{"compound": "Fe2Co2Ni", "space_group": "I4mm", "system": "(110) surface, 5.2 Å film", "method": "PET-OMat-S (machine-learned potential)", "specific surface energy [J m-2]": 2.46}
{"compound": "SrAu2ZnGa (100)", "space_group": "I-4m2, no. 119", "system": "d_slab = 8.6 Å", "method": "HSE06", "remark": "doubtful: it includes the strain energy of another functional's geometry", "specific surface energy [J m-2]": 0.84}
{"compound": "Co2Hf3Si4 (110)", "space_group": "C2/m, no. 12", "system": "d_slab = 10.7 Å", "method": "PBEsol", "specific surface energy [J m-2]": 2.22}
{"compound": "BaSrCdPBi (100)", "space_group": "Cmc2_1, no. 36", "system": "d_slab = 9.2 Å", "method": "HISS", "remark": "doubtful: it includes the strain energy of another functional's geometry", "specific surface energy [J m-2]": 0.66}
{"compound": "MgCdHg2Te4 (11-20)", "space_group": "R3m, no. 160", "system": "d_slab = 6.9 Å", "method": "PET-OMat-S+D3(BJ) (machine-learned potential)", "specific surface energy [J m-2]": 0.36}
{"compound": "MgSbSe2I (010)", "space_group": "C2/m, no. 12", "system": "d_slab = 4.0 Å", "method": "LDA", "remark": "doubtful: it includes the strain energy of another functional's geometry", "specific surface energy [J m-2]": 0.38}
{"compound": "Ni3In4 (001)", "space_group": "C2/m, no. 12", "system": "d_slab = 4.9 Å", "method": "HSE06", "remark": "doubtful: it includes the strain energy of another functional's geometry", "specific surface energy [J m-2]": 0.99}
{"compound": "MgAg3Ga3 (0001)", "space_group": "R-3, no. 148", "system": "d_slab = 10.4 Å", "method": "r2SCAN", "specific surface energy [J m-2]": 0.99}
{"compound": "CoPtNi3 (11-20)", "space_group": "R3m, no. 160", "system": "d_slab = 7.7 Å", "method": "LDA", "remark": "doubtful: it includes the strain energy of another functional's geometry", "specific surface energy [J m-2]": 2.93}
{"compound": "Ta3W3Mo (11-20)", "space_group": "R3m, no. 160", "system": "d_slab = 11.3 Å", "method": "HSE06", "remark": "doubtful: it includes the strain energy of another functional's geometry", "specific surface energy [J m-2]": 3.17}
{"compound": "MnSb2", "space_group": "Pa-3", "system": "(111) surface, 11.2 Å film", "method": "HSE06", "remark": "doubtful: it includes the strain energy of another functional's geometry", "specific surface energy [J m-2]": 0.57}
{"compound": "ordered Ta2W0.5Mo2.5 (110)", "space_group": "P4/mmm, no. 123", "system": "d_slab = 6.8 Å", "method": "r2SCAN", "specific surface energy [J m-2]": 3.11}
{"compound": "CaMgPt2Al (100)", "space_group": "I-4m2, no. 119", "system": "d_slab = 12.3 Å", "method": "LDA", "remark": "doubtful: it includes the strain energy of another functional's geometry", "specific surface energy [J m-2]": 1.23}
{"compound": "AgZnPS4", "space_group": "I-4", "system": "(100) surface, 8.5 Å film", "method": "GAM", "remark": "doubtful: it includes the strain energy of another functional's geometry", "specific surface energy [J m-2]": 0.24}
{"compound": "CsIrS2 (11-20)", "space_group": "P6_3/mmc, no. 194", "system": "d_slab = 9.4 Å", "method": "r2SCAN+D3(BJ)", "specific surface energy [J m-2]": 0.86}
{"compound": "BaTa2O6 (010)", "space_group": "C2/m, no. 12", "system": "d_slab = 7.8 Å", "method": "HISS+SOC", "remark": "doubtful: it includes the strain energy of another functional's geometry", "specific surface energy [J m-2]": 0.81}
{"compound": "Ga3As2Sb (10-10)", "space_group": "P31m, no. 157", "system": "d_slab = 6.2 Å", "method": "r2SCAN", "specific surface energy [J m-2]": 0.57}
{"compound": "ScZr3Ru4 (10-10)", "space_group": "R-3m, no. 166", "system": "d_slab = 3.9 Å", "method": "vdW-DF-C09", "remark": "doubtful: it includes the strain energy of another functional's geometry", "specific surface energy [J m-2]": 2.82}
{"compound": "V3Ru (001)", "space_group": "Cmcm, no. 63", "system": "d_slab = 8.4 Å", "method": "vdW-DF3-opt1", "remark": "doubtful: it includes the strain energy of another functional's geometry", "specific surface energy [J m-2]": 3.15}
{"compound": "Ba2AuSi (11-20)", "space_group": "R3m, no. 160", "system": "d_slab = 6.7 Å", "method": "HSE06", "remark": "doubtful: it includes the strain energy of another functional's geometry", "specific surface energy [J m-2]": 0.51}
{"compound": "Sr2AuN", "space_group": "R3m", "system": "(11-20) surface, 7.6 Å film", "method": "LDA", "remark": "doubtful: it includes the strain energy of another functional's geometry", "specific surface energy [J m-2]": 0.63}
{"compound": "TaNb2W3 (110)", "space_group": "P4/mmm, no. 123", "system": "d_slab = 6.8 Å", "method": "HISS+SOC", "remark": "doubtful: it includes the strain energy of another functional's geometry", "specific surface energy [J m-2]": 3.36}
{"compound": "Hf3RuZn2", "space_group": "P4/mmm", "system": "(110) surface, 4.6 Å film", "method": "r2SCAN+SOC", "remark": "doubtful: it includes the strain energy of another functional's geometry", "specific surface energy [J m-2]": 1.97}
{"compound": "CrRuIrGa (110)", "space_group": "F-43m, no. 216", "system": "d_slab = 4.2 Å", "method": "PBEsol", "remark": "not the ground state", "specific surface energy [J m-2]": 2.32}